Calculations on tetragonal HfSb2 (hafnium antimonide) (P4/nmm) (sheared by +6.75% between the [110] and [001] axes) with DFT (r2SCAN) (remark: without LO-TO splitting) yield a top optical phonon of 200 cm-1. Calculations on tetragonal B3 N2 P1 (I-4m2) with PET-OMat-S (machine-learned potential) (remark: without LO-TO splitting) yield a top optical phonon of 967 cm-1. Calculations on tetragonal Zn4Ag4Ge (zinc silver germanide) (I4/mmm) with DFT (r2SCAN) (remark: without LO-TO splitting) yield a top optical phonon of 162 cm-1. Calculations on monoclinic Mg2 Se3 Sn2 Te1 (Cm) (in the Mg2Pb2Se3Te lattice) with DFT (r2SCAN) (remark: without LO-TO splitting) yield a top optical phonon of 243 cm-1. With hybrid DFT (HSE06), we obtain for tetragonal Mo-Au compound Mo3Au2 (I4/mmm) (remark: without LO-TO splitting) a top optical phonon of 284 cm-1. With rVV10, we obtain for cubic Ne (Pm-3n) (remark: doubtful: two programs disagree under rVV10; without LO-TO splitting) a top optical phonon of 131 cm-1. With DFT (PBEsol), we obtain for cubic Pd-Al compound PdAl (P213) (sheared by +1.5% between the [110] and [001] axes) (remark: without LO-TO splitting) a top optical phonon of 347 cm-1. Calculations on orthorhombic Lu1 N1 O2 Ti1 (I212121) (in the LaTiNO2 lattice) with DFT (PBEsol) (remark: without LO-TO splitting) yield a top optical phonon of 776 cm-1.